Calculated properties

r2SCAN run on glassy InGaZnO4, O atom (bonded to 1 In, 1 Ga and 1 Zn; 3.48 Å from the defect) at interstitial H (charge -1; as H on metal; nearest metals In at 1.9 Å, Ga at 2.0 Å, Zn at 2.6 Å, Ga at 3.1 Å and Zn at 3.4 Å) (remark: not checked against measurements; a learned potential made the glass; usually not the lowest form at this charge; without the cell's charged background, about 0.2 eV higher per unit of positive charge; with the core hole its sign may differ) finished: initial-state O 1s binding-energy shift (relative to its element's mean in the defect-free film) = -0.34 eV, initial-state O 1s binding-energy shift (relative to the same atom without the defect) = -0.15 eV